Computed values

formula & case & theory & remark & result \\
\hline
Pca2₁ ZrO$_{2}$ with an uncompensated oxygen-vacancy concentration of 1.56% of the O sublattice & zero stress, Zr$_{32}$O$_{63}$ supercell, homogeneous switching via Pbcm with O atoms crossing the cation planes & HSE06 on r2SCAN+rVV10 geometries & - & theoretical electronic band gap (at the transition state) 2.54 eV \\
polar Pca2₁ phase of HfO$_{2}$ with 6.25 cat.% Ca and compensating vacancies on 3.12% of O sites & zero stress, one Hf$_{30}$Ca$_{2}$O$_{62}$ special quasirandom structure (SQS) & HSE06 on r2SCAN+rVV10 geometries & not checked against measurements & theoretical electronic band gap (counting any defect levels) 5.15 eV \\
ZrO$_{2}$ (polar orthorhombic, Pca2_1) co-doped with Gd on 6.25% and Sc on 6.25% of cation sites, with charge-compensating vacancies on 3.12% of the O sublattice & zero stress, one Zr$_{28}$Gd$_{2}$Sc$_{2}$O$_{62}$ special quasirandom structure (SQS) & HSE06 on r2SCAN+rVV10 geometries & not checked against measurements; a more distorted form of the stress-free polar phase is lower; 4f levels left out & theoretical electronic band gap (counting any defect levels) 5.04 eV \\
cubic rocksalt (B1) AlN with zinc and vanadium substituting 25% and 12.5% of the cations, respectively & zero stress, one Al$_{30}$Zn$_{12}$V$_{6}$N$_{48}$ special quasirandom structure (SQS) & DFT-LDA & the same calculation in HSE06 missed its lab check & theoretical electronic band gap (counting any defect levels) 0.38 eV \\
polar orthorhombic (Pca21) Hf0.5Zr0.5O2 with Ge on 6.25% of the cation sites & clamped to the polar phase's (111) plane at -1% biaxial strain, in its own lowest orientation, one quasi-random Hf15Zr15Ge2O64 cell & DFT (PBEsol) & not checked against measurements & theoretical electronic band gap (counting any defect levels) 3.74 eV \\
Ge-substituted Hf$_{0.5}$Zr$_{0.5}$O$_{2}$ with the tetragonal P42/nmc structure and an Ge cation fraction of 6.25% & zero stress, one Hf$_{15}$Zr$_{15}$Ge$_{2}$O$_{64}$ special quasirandom structure (SQS) & hybrid DFT (HSE06) & not checked against measurements; the tetragonal cell is distorted, and is tetragonal only on average & theoretical electronic band gap (counting any defect levels) 5.94 eV \\
4-formula-unit perovskite SrTiO$_{3}$ cell containing 2 Ga in place of Ti and 1 vacant O site & lowest arrangement found, stress-free, space group Amm2 & DD-PBE0 on r2SCAN+rVV10 geometries & not checked against measurements & theoretical electronic band gap 4.88 eV \\
ytterbium-doped wurtzite AlN (33.3% of cation sites) & zero stress, one Al$_{32}$Yb$_{16}$N$_{48}$ SQS supercell, coherent switching path through the planar layered-hexagonal structure & HSE06 on r2SCAN+rVV10 geometries & 4f levels left out & theoretical electronic band gap (at the transition state) 2.64 eV \\
B-doped orthorhombic Pbcn HfO$_{2}$ with 12.5% of cation sites doped and charge-compensating O vacancies on 3.12% of O sites & zero stress, one Hf$_{28}$B$_{4}$O$_{62}$ special quasirandom structure (SQS) & HSE06 on r2SCAN+rVV10 geometries & not checked against measurements & theoretical electronic band gap (counting any defect levels) 6.00 eV \\
polar Pca2₁ phase of ZrO$_{2}$ with 6.25 cat.% Gd and compensating vacancies on 1.56% of O sites & in-plane cell vectors of the polar phase's (001) plane scaled by -1% biaxial strain, own orientation of lowest energy, one special quasi-random Zr$_{30}$Gd$_{2}$O$_{63}$ cell & DFT-LDA & not checked against measurements; 4f levels left out & theoretical electronic band gap (counting any defect levels) 3.63 eV \\
boron-doped wurtzite GaN (4.17% of cation sites) & (0001) film, -1% biaxial strain, one Ga$_{46}$B$_{2}$N$_{48}$ SQS, lowest-barrier unconstrained switching path found, 48 f.u. & HSE06 on r2SCAN+rVV10 geometries & - & theoretical electronic band gap (at the transition state) 3.40 eV \\
SrTiO$_{3}$/SrSnO$_{3}$ superlattice (perovskite structure, (001) orientation) & space group P1, fully relaxed cell, 1/1 cation-plane repeat & DFT-LDA & not checked against measurements; its symmetry isn't settled & theoretical electronic band gap 2.07 eV \\
stack of MoS2, WS2 and WS2 (bottom to top) in AbA CaC BcB stacking & stacking order: bottom → top, anions: uppercase, in-plane lattices: strained to match & DFT-LDA & not checked against measurements & theoretical electronic band gap 1.06 eV \\
polar Pca2₁ phase of ZrO$_{2}$ with 3.12 cat.% Mg and compensating vacancies on 1.56% of O sites & in-plane cell vectors of the polar phase's (001) plane scaled by +2% biaxial strain, own orientation of lowest energy, one special quasi-random Zr$_{31}$MgO$_{63}$ cell & HSE06 on r2SCAN+rVV10 geometries & not checked against measurements & theoretical electronic band gap (counting any defect levels) 5.18 eV \\
antipolar orthorhombic (Pbca) Hf0.5Zr0.5O2 with Y on 12.5% of the cation sites and compensating vacancies on 3.12% of the O sites & stress-free, one quasi-random Hf14Zr14Y4O62 cell & HSE06 on r2SCAN+rVV10 geometries & not checked against measurements & theoretical electronic band gap (counting any defect levels) 5.32 eV \\
Hf$_{0.5}$Zr$_{0.5}$O$_{2}$ (polar orthorhombic, Pca2_1) co-doped with La on 12.5% and Ti on 6.25% of cation sites, with charge-compensating vacancies on 3.12% of the O sublattice & zero external stress, single Hf$_{13}$Zr$_{13}$La$_{4}$Ti$_{2}$O$_{62}$ SQS cell, concerted ferroelectric switching by O migration across the cation layers via Pbcm & HSE06 on r2SCAN+rVV10 geometries & includes an atom's hop to another site & theoretical electronic band gap (at the transition state) 4.34 eV \\
Be-doped rock-salt MgO (1 Be replacing Mg in 16 formula units) & Cm phase under -1% (001) epitaxial strain & HSE06 on r2SCAN+rVV10 geometries & not checked against measurements & theoretical electronic band gap 6.65 eV \\
t-HfO$_{2}$ (space group P42/nmc) with 6.25% Ce placed in adjacent cation planes in turn, the planes perpendicular to c of the polar phase & Hf$_{30}$Ce$_{2}$O$_{64}$ supercell, zero stress & DFT (PBEsol) & not checked against measurements & theoretical electronic band gap (counting any defect levels) 2.35 eV \\
layered hexagonal AlN co-doped with 4.17 cat% Ca and 4.17 cat% Si, held flat & zero stress, one Al$_{44}$Ca$_{2}$Si$_{2}$N$_{48}$ special quasirandom structure (SQS) & HSE06 on r2SCAN+rVV10 geometries & this method missed its lab check & theoretical electronic band gap (counting any defect levels) 4.36 eV \\
rocksalt-structured Ga$_{0.75}$Sc$_{0.25}$N with substitutional In at a cation fraction of 2.08% & zero stress, one Ga$_{35}$Sc$_{12}$InN$_{48}$ special quasirandom structure (SQS) & HSE06 on r2SCAN+rVV10 geometries & this method missed its lab check & theoretical electronic band gap (counting any defect levels) 2.69 eV \\
tetragonal (P42/nmc) ZrO2 with Sc on 12.5% of the cation sites and F on 6.25% of the anion sites & stress-free, one quasi-random Zr28Sc4O60F4 cell & HSE06 on r2SCAN+rVV10 geometries & not checked against measurements & theoretical electronic band gap (counting any defect levels) 5.81 eV \\
anatase TiO$_{2}$ supercell of 8 formula units with 2 Al substituting for Ti and 2 F for O & most stable arrangement identified, P2221 cell fully relaxed at 0 GPa & DFT-LDA & not checked against measurements & theoretical electronic band gap 2.06 eV \\
polar orthorhombic Hf$_{0.5}$Zr$_{0.5}$O$_{2}$ (space group 29) with a cation-site Si fraction of 6.25% & (111) film, equibiaxial strain -1%, one SQS realization, cell contents Hf$_{15}$Zr$_{15}$Si$_{2}$O$_{64}$ & DFT-LDA & not checked against measurements & theoretical electronic band gap (counting any defect levels) 4.05 eV \\
5-layer stack of BN in Ab Ca Ab Ba Ac stacking & stacking sequence read from the bottom up, capital letters denote anions & DFT-LDA & not checked against measurements & theoretical electronic band gap 4.04 eV \\
Ca-doped m-ZrO$_{2}$ (P21/c), 3.12 cat% Ca, with 1.56% compensating O vacancies & in-plane cell vectors of the polar phase's (001) plane scaled by -3% biaxial strain, own orientation of lowest energy, one special quasi-random Zr$_{31}$CaO$_{63}$ cell & DFT-LDA & not checked against measurements & theoretical electronic band gap (counting any defect levels) 3.62 eV \\
polar Pca2₁ phase of Hf$_{0.75}$Zr$_{0.25}$O$_{2}$ with 12.5 cat.% Al and compensating vacancies on 3.12% of O sites & zero stress, one Hf$_{21}$Zr$_{7}$Al$_{4}$O$_{62}$ special quasirandom structure (SQS) & DFT-LDA & not checked against measurements & theoretical electronic band gap (counting any defect levels) 3.78 eV \\
polar Pca2₁ phase of Hf$_{0.5}$Zr$_{0.5}$O$_{2}$ with 6.25 cat.% La and compensating vacancies on 1.56% of O sites & ε = 0% (biaxial), (001) film, Hf$_{15}$Zr$_{15}$La$_{2}$O$_{63}$ SQS supercell, uniform P reversal, spacer and polar layers trading places & HSE06 on r2SCAN+rVV10 geometries & the band's highest image may be no saddle & theoretical electronic band gap (at the transition state) 5.17 eV \\
polar orthorhombic HfO$_{2}$ (space group 29) with a cation-site Sn fraction of 18.8% & zero stress, one Hf$_{26}$Sn$_{6}$O$_{64}$ special quasirandom structure (SQS) & DFT (PBEsol) & not checked against measurements & theoretical electronic band gap (counting any defect levels) 3.33 eV \\
Ruddlesden-Popper Sr3Zr2O7 & (001) film at 0% biaxial strain, space group Cmc21 & HSE06 on r2SCAN+rVV10 geometries & not checked against measurements & theoretical electronic band gap 5.40 eV \\
the 180° domain wall on (010) in polar orthorhombic (Pca21) HfO2 & with the tetragonal pattern reversed and the polar layers shifted by half a cell & r2SCAN+rVV10 & not checked against measurements & theoretical electronic band gap (of a single domain, on the supercell's k-mesh) 4.98 eV; theoretical electronic band gap (with the walls, on the supercell's k-mesh) 4.22 eV; valence band maximum referenced to the monodomain VBM 0.51 eV; conduction band minimum relative to that of a single domain -0.25 eV \\
gadolinium-doped wurtzite AlN (16.7% of cation sites) & (0001) film, equibiaxial strain -3%, one SQS realization, cell contents Al$_{40}$Gd$_{8}$N$_{48}$ & r2SCAN+rVV10 & the same calculation in HSE06 missed its lab check; 4f levels left out & theoretical electronic band gap (counting any defect levels) 3.79 eV \\
rutile phase of TiO$_{2}$ & biaxially strained (111) film, ε = 0%, space group P42/mnm & DD-PBE0 on r2SCAN+rVV10 geometries & not checked against measurements & theoretical electronic band gap 3.00 eV \\